First-principles data

1. SiBiTe3 (space group P-31m, No. 162): HSE06+D3 (remark: without LO-TO splitting) highest-frequency Γ mode without LO–TO splitting 508 1/cm
2. AgSbF6 (silver(I) hexafluoroantimonate) (space group R-3, No. 148): BLYP ΔEf -1.93 eV/atom